1. tetragonal Ir₄FeLa₂Ge₃ [P-4m2, No. 115]: DFT-r2SCAN log moment slope with log volume 0.66, hydrostatic bulk modulus 160 GPa